{"formula": "Al2Ni9Fe", "sg": "P-3m1", "xc": "r²SCAN", "bulk modulus B_0 [GPa]": 206}